Crystal; Symmetry; System; Functional; Remark; Result
ordered In0.8Al0.2N; I-4m2, tetragonal; -; PBEsol; -; "lowest optical phonon at the zone centre (negative if imaginary) 81.89 cm⁻¹; mean lattice thermal conductivity at 300 K 59.83 W/(m K); lattice thermal conductivity across the c axis at 300 K 69.84 W/(m K); mean lattice thermal conductivity at 300 K with a single isotope of each element 60.27 W/(m K)"
Y2PTe; C2/m, monoclinic; -; r²SCAN+rVV10; -; density of states within about 0.4 eV of the Fermi level 0.343 states/eV per atom
Ba2Pb2As2O; I4/mmm, tetragonal; on the lattice of Ba2Ca2As2O; MACE-MPA-0 (machine-learned potential); -; lowest optical phonon at the zone centre (negative if imaginary) 26.92 cm⁻¹
ScIn2N3; Cmc21, orthorhombic; -; PET-OMAD-S+D3(BJ) (machine-learned potential); -; volume 14.7 Å³/atom
MgMnO2; P4/mmm, tetragonal; -; HSE12s; not the ground state; calculated band gap 2.31 eV
Ti3Mo3SnGe; R3, rhombohedral; -; HSE06; -; calculated band gap 0.00 eV
ScB4N5; I-4m2; on the lattice of AlB4N5; HSE06; -; calculated smallest direct gap 2.263 eV
BaSrHf3S8; Cm, monoclinic; -; MVS; -; calculated band gap 2.31 eV